{"formula": "tantalum ruthenium nickel silicide Ta₂Ru₂Ni₃Si₈", "sg": "R3m", "case": "+0.5% (0001) biaxial strain", "xc": "PBEsol", "a-axis lattice constant [Å]": 3.896, "unit-cell edge length c [Å]": 50.17, "crystal density [g/cm^3]": 7.287, "mean NN distance [Å]": 2.394, "minimum distance from Si to its nearest neighbors [Å]": 2.331, "longest Si bond length in the first coordination shell [Å]": 2.969}
{"formula": "Li-Mg-Ti compound LiMg₁₄Ti", "sg": "Amm2", "xc": "revPBE", "remark": "doubtful: it includes the strain energy of another functional's geometry", "formation enthalpy [eV atom⁻¹]": 0.05}